Calculated properties

## one Br atom on free-standing graphene with a single C vacancy
HSE06-D3(BJ) on r2SCAN+rVV10 geometries results
remark: r2SCAN+rVV10 missed the one such barrier measured; the atom probably desorbs more easily than it passes; partly strain, at r2SCAN+rVV10's lattice constant
E_a for sheet penetration from the landing site: 5.33 eV

## individual K atom on free-standing graphene with a pore-6 defect (six atoms of one ring removed), its 6 edge atoms each decorated with a single H
rev-vdW-DF2 on r2SCAN+rVV10 geometries results
remark: not checked against measurements
barrier to cross the sheet from its landing position: 1.75 eV

## Bi adatom on a free-standing GaS monolayer containing a single top-layer S vacancy
rev-vdW-DF2 on r2SCAN+rVV10 geometries results
remark: not checked against measurements; may not be converged
E_b(top→bottom) through the sheet, referenced to the landing site: 3.63 eV
ΔE‡ for upward passage through the sheet, relative to the landing site on the lower face: 1.43 eV

## one Li atom on free-standing monolayer 1H-WSe2 with two Se vacancies, one in each face and as close as they can be
HSE06+rVV10 on r2SCAN+rVV10 geometries results
remark: not checked against measurements; the path crosses beside the opening
barrier to cross the sheet from its landing position: 3.52 eV

## single Cr adatom on free-standing pristine graphene
HSE06+rVV10 on r2SCAN+rVV10 geometries results
remark: not checked against measurements; assumes that the spin changes freely
barrier to cross the sheet from its landing position: 8.75 eV

## isolated Ag atom on suspended graphene with a 555-777 reconstructed double vacancy
r2SCAN+rVV10 results
remark: not checked against measurements
barrier to cross the sheet from its landing position: 5.89 eV

## one Ca atom on free-standing graphene with a six-atom hole (one ring)
r2SCAN+rVV10 results
remark: not checked against measurements; the atom falls into the opening, which then holds it; leaving the opening costs more
barrier to cross the sheet from its landing position: 0.00 eV

## single In atom on suspended single-layer 1H-MoSe2 with one V_Se in the top face
rev-vdW-DF2 on r2SCAN+rVV10 geometries results
remark: not checked against measurements
E_b(top→bottom) through the sheet, referenced to the landing site: 5.50 eV
ΔE‡ for upward passage through the sheet, relative to the landing site on the lower face: 4.81 eV

## one Ta atom on suspended monolayer 1H-MoS2 where the two S atoms of one column are both exchanged for O
RPBE on r2SCAN+rVV10 geometries results
remark: not checked against measurements
barrier to cross the sheet from its landing position: 1.98 eV

## single K atom on suspended single-layer 1H-MoSe2 with one V_Se in the top face
r2SCAN+rVV10 results
remark: not checked against measurements
E_b(top→bottom) through the sheet, referenced to the landing site: 7.86 eV
ΔE‡ for upward passage through the sheet, relative to the landing site on the lower face: 7.40 eV

## one Pd atom on free-standing pristine monolayer 1H-MoS2, at 4% biaxial tension
r2SCAN+rVV10 results
remark: not checked against measurements; assumes that the spin changes freely
barrier to cross the sheet from its landing position: 3.12 eV

## lone Nb atom on free-standing graphene with a V3 trivacancy
HSE06+rVV10 on r2SCAN+rVV10 geometries results
remark: not checked against measurements; leaving the opening costs more
barrier to cross the sheet from its landing position: 0.00 eV

## Hf single atom on pristine InSe monolayer, free-standing
r2SCAN+rVV10 results
remark: not checked against measurements; the atom pulls one of the sheet's from its place
barrier to cross the sheet from its landing position: 1.27 eV

## one Cl atom on free-standing pristine monolayer h-BN
RPBE-D3(0) on r2SCAN+rVV10 geometries results
remark: r2SCAN+rVV10 missed the one such barrier measured; bonds of the sheet break open; the atom probably desorbs more easily than it passes; partly strain, at r2SCAN+rVV10's lattice constant
E_a for sheet penetration from the landing site: 8.61 eV

## one Ag atom on free-standing pristine monolayer 1H-WSe2, at 6% biaxial tension
rev-vdW-DF2 on r2SCAN+rVV10 geometries results
remark: not checked against measurements
barrier to cross the sheet from its landing position: 1.77 eV

## lone niobium (Nb) atom on free-standing monolayer h-BN with a six-atom vacancy (one ring) singly H-terminated at each of 6 rim atoms
RPBE on r2SCAN+rVV10 geometries results
remark: not checked against measurements
barrier to cross the sheet from its landing position: 0.29 eV
cross-layer diffusion barrier from the global-minimum site: 0.44 eV